First-principles data

amorphous In-Ga-Zn oxide (In:Ga:Zn = 3:2:1), O atom (bonded to 1 In and 2 Ga; 3.54 Å from the defect) at interstitial H (charge +1; as a hydroxyl; nearest metals Ga at 2.4 Å, In at 2.6 Å, Ga at 2.7 Å, Ga at 3.1 Å and Ga at 3.2 Å) by DFT (r2SCAN) (remark: such values missed their lab check; a learned potential made the glass; includes a lasting rearrangement of the glass) => quadrupole coupling C_Q of ¹⁷O 5.50 MHz, field-gradient asymmetry η 0.43
amorphous multicomponent oxide with In, Ga and Zn cations in a mole ratio of 4:2:3, O atom (neighbours Ga at 1.91 Å (which has 4 O), Zn at 2.00 Å (3 O), In at 2.13 Å (5 O); 2.35 Å from the defect) at an O vacancy with one H 3.7 Å away (charge -1; as H on metal; the missing O was bonded to 1 In, 1 Ga and 2 Zn; the metals nearest to the vacant site are Zn at 1.6 Å, In at 2.0 Å, In at 2.2 Å, Zn at 2.3 Å and Ga at 3.0 Å) by LAK on r2SCAN geometries (remark: such values missed their lab check; a learned potential made the glass; it may ionize in a larger cell; metals trap two of the electrons, and in HSE06 such forms are almost never as stable as charge +1) => quadrupole coupling C_Q of ¹⁷O 4.62 MHz, field-gradient asymmetry η 0.66
amorphous oxide of In and Ga in the atomic ratio 1:2, O atom (bonded to 2 In and 1 Ga; 3.99 Å from the defect) at an O vacancy (charge +2; the missing O was bonded to 2 In and 1 Ga; nearest metals Ga at 2.0 Å, In at 2.1 Å, In at 2.5 Å, In at 3.0 Å and In at 3.2 Å) by LAK on r2SCAN geometries (remark: such values missed their lab check; a learned potential made the glass) => quadrupole coupling C_Q of ¹⁷O 4.55 MHz
amorphous In-Ga-Zn oxide (In:Ga:Zn = 4:1:1), O atom (of a hydroxyl; neighbours In at 2.20 Å (which has 6 O), In at 2.32 Å (6 O); H at 0.980 Å; 0.98 Å from the defect) at interstitial H (charge -1; as a hydroxyl; nearest metals In at 2.5 Å, In at 2.7 Å, In at 2.8 Å, In at 3.2 Å and In at 3.3 Å) by LAK on r2SCAN geometries (remark: such values missed their lab check; a learned potential made the glass; metals trap two of the electrons, and in HSE06 such forms are almost never as stable as charge +1; includes a lasting rearrangement of the glass) => quadrupole coupling C_Q of ¹⁷O 6.02 MHz, field-gradient asymmetry η 0.76
amorphous oxide of In and Zn in the atomic ratio 2:1, O atom (bonded to 2 In and 1 Zn; 3.79 Å from the defect) at interstitial H (charge -1; as a hydroxyl; nearest metals In at 2.4 Å, In at 2.5 Å, In at 2.6 Å, Zn at 2.6 Å and In at 2.9 Å) by LAK on r2SCAN geometries (remark: such values missed their lab check; a learned potential made the glass; the structure isn't a minimum in HSE06; it may ionize in a larger cell; metals trap two of the electrons, and in HSE06 such forms are almost never as stable as charge +1; includes a lasting rearrangement of the glass) => quadrupole coupling C_Q of ¹⁷O 4.12 MHz
amorphous In-Ga-Zn oxide (In:Ga:Zn = 3:1:1), O atom (bonded to 2 In and 1 Ga; 3.43 Å from the defect) at interstitial H (charge -1; as H on metal; nearest metals In at 1.8 Å, In at 2.0 Å, Ga at 3.2 Å, Zn at 3.3 Å and Ga at 3.5 Å) by LAK on r2SCAN geometries (remark: such values missed their lab check; a learned potential made the glass; usually not the lowest form at this charge) => quadrupole coupling C_Q of ¹⁷O 3.36 MHz
amorphous-phase Ga2O3, O atom (bonded to 3 Ga; 3.57 Å from the defect) at an O vacancy with one H 2.5 Å away (charge -1; as H on metal; the missing O was bonded to 3 Ga; the metals nearest to the vacant site are Ga at 1.1 Å, Ga at 1.6 Å, Ga at 2.5 Å, Ga at 3.1 Å and Ga at 3.4 Å) by HSE06 on r2SCAN geometries (remark: such values missed their lab check; a learned potential made the glass; metals trap two of the electrons) => quadrupole coupling C_Q of ¹⁷O 6.29 MHz
amorphous oxide of In and Ga in the atomic ratio 2:1, O atom (bonded to 3 In and 1 Ga; 3.22 Å from the defect) at an O vacancy (charge 0; the missing O was bonded to 3 In and 1 Ga; nearest metals In at 2.0 Å, In at 2.1 Å, In at 2.1 Å, Ga at 2.3 Å and Ga at 4.0 Å) by LAK on r2SCAN geometries (remark: such values missed their lab check; a learned potential made the glass; it may ionize in a larger cell) => quadrupole coupling C_Q of ¹⁷O -2.14 MHz
amorphous In-Ga oxide (In:Ga = 1:5), O atom (bonded to 1 In and 2 Ga at 1.85 to 2.18 Å), defect-free, quenched sample 6 by r2SCAN with semicore states (remark: such values missed their lab check; a learned potential made the glass) => quadrupole coupling C_Q of ¹⁷O 5.39 MHz
amorphous oxide of Ga and Zn in the atomic ratio 1:2, O atom (bonded to 1 Ga and 2 Zn at 1.84 to 1.86 Å), quenched structure 6, no defects by r2SCAN with semicore states (remark: such values missed their lab check; a learned potential made the glass) => quadrupole coupling C_Q of ¹⁷O 3.40 MHz
amorphous multicomponent oxide with In, Ga and Zn cations in a mole ratio of 5:1:6, O atom (bonded to 2 In and 2 Zn; 3.37 Å from the defect) at an O vacancy with one H 2.0 Å away (charge -1; as H on metal; the missing O was bonded to 1 In, 1 Ga and 1 Zn; the metals nearest to the vacant site are Zn at 1.6 Å, Ga at 1.7 Å, In at 2.3 Å, Zn at 3.4 Å and In at 3.4 Å) by HSE06 on r2SCAN geometries (remark: such values missed their lab check; a learned potential made the glass; it may ionize in a larger cell; metals trap two of the electrons, and in HSE06 such forms are almost never as stable as charge +1; the sign means little, as η is near 1) => quadrupole coupling C_Q of ¹⁷O 3.47 MHz
amorphous oxide of In and Zn in the atomic ratio 1:2, O atom (bonded to 2 In and 2 Zn; 2.87 Å from the defect) at an O vacancy (charge +2; the missing O was bonded to 2 In and 2 Zn; nearest metals Zn at 2.2 Å, In at 2.5 Å, In at 2.6 Å, Zn at 2.7 Å and Zn at 3.1 Å) by DFT (r2SCAN) (remark: such values missed their lab check; a learned potential made the glass) => quadrupole coupling C_Q of ¹⁷O 5.34 MHz, field-gradient asymmetry η 0.13
amorphous oxide of In and Zn in the atomic ratio 1:5, O atom (bonded to 4 Zn; 3.16 Å from the defect) at an O vacancy (charge +2; the missing O was bonded to 2 In and 2 Zn; nearest metals Zn at 2.3 Å, Zn at 2.4 Å, In at 2.4 Å, In at 2.7 Å and Zn at 2.9 Å) by HSE06 on r2SCAN geometries (remark: such values missed their lab check; a learned potential made the glass) => quadrupole coupling C_Q of ¹⁷O 3.03 MHz
amorphous multicomponent oxide with In, Ga and Zn cations in a mole ratio of 1:4:1, O atom (bonded to 1 In and 2 Ga; 3.00 Å from the defect) at an O vacancy (charge 0; the missing O was bonded to 3 Ga; nearest metals Ga at 1.5 Å, Ga at 1.7 Å, Ga at 2.5 Å, Ga at 3.3 Å and Ga at 3.5 Å) by LAK on r2SCAN geometries (remark: such values missed their lab check; a learned potential made the glass) => quadrupole coupling C_Q of ¹⁷O 4.95 MHz
amorphous oxide of Ga and Zn in the atomic ratio 1:1, O atom (bonded to 1 Ga and 3 Zn at 1.85 to 2.04 Å), quenched structure 6, no defects by r2SCAN with semicore states (remark: such values missed their lab check; a learned potential made the glass) => quadrupole coupling C_Q of ¹⁷O -1.85 MHz
amorphous In-Zn oxide (In:Zn = 5:1), O atom (bonded to 2 In and 1 Zn; 2.96 Å from the defect) at interstitial H (charge +1; as a hydroxyl; nearest metals In at 2.5 Å, In at 2.6 Å, In at 2.7 Å, In at 2.8 Å and Zn at 2.9 Å) by HSE06 on r2SCAN geometries (remark: such values missed their lab check; a learned potential made the glass) => quadrupole coupling C_Q of ¹⁷O -4.16 MHz